HISS + transition-state theory with a kT/h prefactor predicts that a Si dangling bond backed by two C and one N near the nitrided SiO2/4H-SiC(11-20) interface (0.6 Å into the 4H-SiC from interface 2, total charge 0, reaction: Si-H → H in one of that atom's back bonds) (remark: one path at one site in one model; the same calculation in HSE06 missed its lab check) has a log10 of the ZPE-corrected forward rate constant in s⁻¹ at 125 °C of -29.6, a log10 of the ZPE-corrected forward rate constant in s⁻¹ at 400 °C of -12.0, a common logarithm of the zero-point-corrected back-reaction rate in s⁻¹ at 125 °C of 7.2 and a common logarithm of the zero-point-corrected back-reaction rate in s⁻¹ at 400 °C of 9.7. LC-ωPBE + transition-state theory with a kT/h prefactor gives a near-interface As dangling bond back-bonded to one Al, one Ga and one In in Al2O3/As-terminated In0.5Ga0.5As(001) (1.1 Å into the In0.5Ga0.5As from interface 1, the upper As-terminated (001) face of In0.5Ga0.5As against Al2O3, total charge 0, reaction: As• + H2 → As-H + H) (remark: one path at one site in one model; the released atom ends up bonded, not free; more than one step, with one saddle converged; not checked against measurements) a log10 of the ZPE-corrected forward rate constant in s⁻¹ at 125 °C of 0.9, a log10 of the ZPE-corrected forward rate constant in s⁻¹ at 400 °C of 6.0, a common logarithm of the zero-point-corrected back-reaction rate in s⁻¹ at 125 °C of -6.7 and a common logarithm of the zero-point-corrected back-reaction rate in s⁻¹ at 400 °C of 1.6. HSE06 + transition-state theory with a kT/h prefactor gives non-defect O atom near the interface of a-InGa3Zn2O8 with an a-Al2O3 overlayer (1.2 Å into the amorphous Al2O3 from interface 1, total charge +1, reaction: O-H → H on another O, sought towards the channel's middle) (remark: one path at one site in one model; the reactants have a lower arrangement; not checked against measurements) a log10 of the ZPE-corrected forward rate constant in s⁻¹ at 125 °C of 8.8 and a log10 of the ZPE-corrected forward rate constant in s⁻¹ at 400 °C of 10.7. HISS + transition-state theory with a kT/h prefactor gives non-defect O atom near the interface of a-In3GaZn2O8 with an a-Al2O3 overlayer (2.3 Å into the amorphous In3GaZn2O8 from interface 1, total charge +1, reaction: O-H → H on another O, sought towards the channel's middle) (remark: one path at one site in one model; an end point may not be fully relaxed; the reactants have a lower arrangement; not checked against measurements) a log10 of the ZPE-corrected forward rate constant in s⁻¹ at 125 °C of 10.9 and a log10 of the ZPE-corrected forward rate constant in s⁻¹ at 400 °C of 11.9. r²SCAN + transition-state theory with a kT/h prefactor gives an O_3≡Si• defect near the SiO2/Si(001) interface (model 3) (3.6 Å into the amorphous SiO2 from interface 2, total charge 0, reaction: Si• + H2 → Si-H + H) (remark: one path at one site in one model; the same calculation in HSE06 missed its lab check) a log10 of the ZPE-corrected forward rate constant in s⁻¹ at 125 °C of 8.6 and a log10 of the ZPE-corrected forward rate constant in s⁻¹ at 400 °C of 10.6. r²SCAN + transition-state theory with a kT/h prefactor predicts that a Si dangling bond (backed by three Si, a centre of the Pb family) near the interface of Si0.75Ge0.25(110)/SiO2 interface with Si0.75Ge0.25 pseudomorphically strained to Si (0.9 Å into the Si0.75Ge0.25 from interface 1, total charge 0, reaction: Si• + H2 → Si-H + H) (remark: one path at one site in one model; the released atom ends up bonded, not free; the reactants have a lower arrangement; the same calculation in HSE06 missed its lab check) has a log10 of the ZPE-corrected forward rate constant in s⁻¹ at 125 °C of 3.8 and a log10 of the ZPE-corrected forward rate constant in s⁻¹ at 400 °C of 7.7. HISS + transition-state theory with a kT/h prefactor gives oxygen vacancy (V_O) close to the interface between amorphous HfO2 and amorphous InGaZn4O7 (0.2 Å into the amorphous HfO2 from interface 1, total charge +2, reaction: H in the O vacancy + H on a nearby anion → the vacancy + H2) (remark: one path at one site in one model; may include a change elsewhere in the stack; not checked against measurements) a log10 of the ZPE-corrected forward rate constant in s⁻¹ at 125 °C of 0.0, a log10 of the ZPE-corrected forward rate constant in s⁻¹ at 400 °C of 5.5, a common logarithm of the zero-point-corrected back-reaction rate in s⁻¹ at 125 °C of -4.3 and a common logarithm of the zero-point-corrected back-reaction rate in s⁻¹ at 400 °C of 2.9. HSE06 + transition-state theory with a kT/h prefactor gives a vacant O site near the interface of amorphous Al2O3 on bixbyite-phase In2O3(001) (1.1 Å into the amorphous Al2O3 from interface 2, total charge +1, reaction: H in the O vacancy → the vacancy + H on a nearby anion) (remark: one path at one site in one model; an end point may not be fully relaxed; more than one step, with one saddle converged; the path dips below its start; not checked against measurements) a log10 of the ZPE-corrected forward rate constant in s⁻¹ at 125 °C of -9.1 and a log10 of the ZPE-corrected forward rate constant in s⁻¹ at 400 °C of 0.1. RPBE + transition-state theory with a kT/h prefactor gives a regular Hf-O bond near the interface of monoclinic HfO2(001) on amorphous SiO2 (0.3 Å into the monoclinic HfO2 from interface 1, total charge 0, reaction: Hf-O + HF → Hf-F + H-O) (remark: one path at one site in one model; the bonds that change differ from those named; not checked against measurements) a log10 of the ZPE-corrected forward rate constant in s⁻¹ at 125 °C of 10.8 and a log10 of the ZPE-corrected forward rate constant in s⁻¹ at 400 °C of 11.9. r²SCAN + transition-state theory with a kT/h prefactor predicts that oxygen vacancy (V_O) close to the interface between amorphous HfO2 and amorphous InGa3Zn2O8 (0.2 Å into the amorphous HfO2 from interface 1, total charge +1, reaction: H in the O vacancy → the vacancy + H on a nearby anion) (remark: one path at one site in one model; not checked against measurements) has a log10 of the ZPE-corrected forward rate constant in s⁻¹ at 125 °C of -0.4, a log10 of the ZPE-corrected forward rate constant in s⁻¹ at 400 °C of 5.3, a common logarithm of the zero-point-corrected back-reaction rate in s⁻¹ at 125 °C of 8.2 and a common logarithm of the zero-point-corrected back-reaction rate in s⁻¹ at 400 °C of 10.4. HSE06 + transition-state theory with a kT/h prefactor gives a regular O atom near the interface of amorphous SiO2 on amorphous InGaZnO4 (model 2) (3.4 Å into the amorphous InGaZnO4 from interface 2, total charge +1, reaction: O-H → H on another O, sought towards the channel's middle) (remark: one path at one site in one model; an end point may not be fully relaxed; not checked against measurements) a log10 of the ZPE-corrected forward rate constant in s⁻¹ at 125 °C of 8.3 and a log10 of the ZPE-corrected forward rate constant in s⁻¹ at 400 °C of 10.4. RPBE + transition-state theory with a kT/h prefactor predicts that a Ge dangling bond (backed by three O) near the interface of GeO2 on Ge(001) (3.7 Å into the amorphous GeO2 from interface 2, total charge 0, reaction: Ge-H → bare Ge + H on a nearby anion) (remark: one path at one site in one model; not checked against measurements) has a log10 of the ZPE-corrected forward rate constant in s⁻¹ at 125 °C of 4.2 and a log10 of the ZPE-corrected forward rate constant in s⁻¹ at 400 °C of 8.0. r²SCAN + transition-state theory with a kT/h prefactor gives an O vacancy near the interface of SiO2 on the polar faces of GaN (0.7 Å into the amorphous SiO2 from interface 1, the Ga face, (0001), of GaN against SiO2, total charge +1, reaction: H in the O vacancy → the vacancy + H on a nearby anion) (remark: one path at one site in one model; not checked against measurements) a log10 of the ZPE-corrected forward rate constant in s⁻¹ at 125 °C of -14.8, a log10 of the ZPE-corrected forward rate constant in s⁻¹ at 400 °C of -3.3, a common logarithm of the zero-point-corrected back-reaction rate in s⁻¹ at 125 °C of -5.4 and a common logarithm of the zero-point-corrected back-reaction rate in s⁻¹ at 400 °C of 2.3. HSE06 + transition-state theory with a kT/h prefactor predicts that a near-interface N dangling bond back-bonded to two Si and one Ga for Si3N4 on polar GaN faces (1.4 Å into the amorphous Si3N4 from interface 1, the Ga face, (0001), of GaN against Si3N4, total charge +1, reaction: N-H + H on an anion → bare N + H2) (remark: one path at one site in one model; a lower spin state wasn't relaxed; not checked against measurements) has a log10 of the ZPE-corrected forward rate constant in s⁻¹ at 125 °C of -49.0, a log10 of the ZPE-corrected forward rate constant in s⁻¹ at 400 °C of -23.4, a common logarithm of the zero-point-corrected back-reaction rate in s⁻¹ at 125 °C of 10.3 and a common logarithm of the zero-point-corrected back-reaction rate in s⁻¹ at 400 °C of 11.6. r²SCAN+rVV10 + transition-state theory with a kT/h prefactor gives Si dangling-bond defect of the Si_2O≡Si type near the interface of HfO2 on Si(001) (0.6 Å into the Si from interface 2, the lower (001) face of Si against HfO2, total charge 0, reaction: Si-H + H′2 → Si-H′ + HH′) (remark: one path at one site in one model; the reactants have a lower arrangement; the same calculation in HSE06 missed its lab check) a log10 of the ZPE-corrected forward rate constant in s⁻¹ at 125 °C of -7.4 and a log10 of the ZPE-corrected forward rate constant in s⁻¹ at 400 °C of 1.1. HSE06 + transition-state theory with a kT/h prefactor gives a regular Si-Si bond near the interface of Si4O5N2 on Si(001) (1.0 Å into the Si from interface 1, total charge +1, reaction: among the atoms of Si-H-Si, a step that breaks Si-H and Si-H and forms Si-Si and O-H) (remark: one path at one site in one model; a more direct path may be much lower; not checked against measurements) a log10 of the ZPE-corrected forward rate constant in s⁻¹ at 125 °C of -11.3 and a log10 of the ZPE-corrected forward rate constant in s⁻¹ at 400 °C of -1.2. HSE06 + transition-state theory with a kT/h prefactor predicts that an O vacancy near the interfaces of HfO2 over SiO2 on Si(001) (0.3 Å into the Si from interface 1, the upper (001) face of Si against SiO2, total charge 0, reaction: among the atoms of Si-Si + HCl, a step that breaks Si-Si, Hf-Cl and O-H and forms Si-H, Si-Cl and Si-H) (remark: one path at one site in one model; a more direct path may be much lower; an end point may not be fully relaxed; more than one step, with one saddle converged; not checked against measurements) has a log10 of the ZPE-corrected forward rate constant in s⁻¹ at 125 °C of -10.2 and a log10 of the ZPE-corrected forward rate constant in s⁻¹ at 400 °C of -0.5. r²SCAN + transition-state theory with a kT/h prefactor predicts that oxygen vacancy (V_O) close to the interface between amorphous HfO2 and amorphous In3GaZn2O8 (6.0 Å into the amorphous HfO2 from interface 2, total charge +1, reaction: H in the O vacancy → the vacancy + H on a nearby anion) (remark: one path at one site in one model; may include a change elsewhere in the stack; a lower spin state wasn't relaxed; not checked against measurements) has a log10 of the ZPE-corrected forward rate constant in s⁻¹ at 125 °C of -22.6 and a log10 of the ZPE-corrected forward rate constant in s⁻¹ at 400 °C of -7.8. HISS + transition-state theory with a kT/h prefactor gives a near-interface N dangling bond back-bonded to two Ga and one Al for Si3N4 on polar Al0.25Ga0.75N faces (0.8 Å into the Al0.25Ga0.75N from interface 2, the N face, (000-1), of Al0.25Ga0.75N against Si3N4, total charge 0, reaction: N• + H2 → N-H + H) (remark: one path at one site in one model; the released atom ends up bonded, not free; more than one step, with one saddle converged; not checked against measurements) a log10 of the ZPE-corrected forward rate constant in s⁻¹ at 125 °C of 8.2, a log10 of the ZPE-corrected forward rate constant in s⁻¹ at 400 °C of 10.3, a common logarithm of the zero-point-corrected back-reaction rate in s⁻¹ at 125 °C of 4.2 and a common logarithm of the zero-point-corrected back-reaction rate in s⁻¹ at 400 °C of 8.0. HISS + transition-state theory with a kT/h prefactor gives non-defect O atom near the interface of a-InGaZnO4 with an a-HfO2 overlayer (1.8 Å into the amorphous HfO2 from interface 1, total charge +1, reaction: O-H → H on another O, sought towards the channel's middle) (remark: one path at one site in one model; not checked against measurements) a log10 of the ZPE-corrected forward rate constant in s⁻¹ at 125 °C of 10.7, a log10 of the ZPE-corrected forward rate constant in s⁻¹ at 400 °C of 11.8, a common logarithm of the zero-point-corrected back-reaction rate in s⁻¹ at 125 °C of 7.9 and a common logarithm of the zero-point-corrected back-reaction rate in s⁻¹ at 400 °C of 10.2. HISS + transition-state theory with a kT/h prefactor gives non-defect O atom near the interface of a-In2O3 with an a-HfO2 overlayer (5.5 Å into the amorphous HfO2 from interface 2, total charge +1, reaction: O-H → H on another O, sought towards the channel's middle) (remark: one path at one site in one model; the reactants have a lower arrangement; not checked against measurements) a log10 of the ZPE-corrected forward rate constant in s⁻¹ at 125 °C of 10.5 and a log10 of the ZPE-corrected forward rate constant in s⁻¹ at 400 °C of 11.7. RPBE + transition-state theory with a kT/h prefactor gives a regular Ga-O bond near the interface of amorphous SiO2 on β-Ga2O3(010) (1.5 Å into the β-Ga2O3 from interface 1, total charge 0, reaction: Ga-O + H2 → Ga-H + H-O) (remark: one path at one site in one model; not checked against measurements) a log10 of the ZPE-corrected forward rate constant in s⁻¹ at 125 °C of -2.0, a log10 of the ZPE-corrected forward rate constant in s⁻¹ at 400 °C of 4.3, a common logarithm of the zero-point-corrected back-reaction rate in s⁻¹ at 125 °C of 2.7 and a common logarithm of the zero-point-corrected back-reaction rate in s⁻¹ at 400 °C of 7.1.